ordered Hf₀.₇₅Zr₀.₂₅Se₂ in Pmm2 | PBEsol | calculated density 7.575 g cm⁻³ | nearest-neighbor distance averaged over all atoms 2.649 Å | lattice parameter a 4.565 Å | length of lattice vector b 9.117 Å | lattice parameter c 6.629 Å | mean distance d_avg of the 2 nearest atoms from the Se site 2.653 Å
titanium orthosilicate (TiSiO₄) in R3̄m | PBE | calculated density 1.882 g cm⁻³ | nearest-neighbor distance averaged over all atoms 1.698 Å | lattice parameter a 5.463 Å | lattice parameter c 28.67 Å | mean distance d_avg of the 4 nearest atoms from the Ti site 1.792 Å